DFT results

Compound; Symmetry; Theory; Energy of formation [eV/atom]
Rh3Zn2Sn; P-3m1, no. 164; DFT-r2SCAN; -0.54
Li3PaHf2Se6; C2/m, no. 12; DFT-r2SCAN; -1.45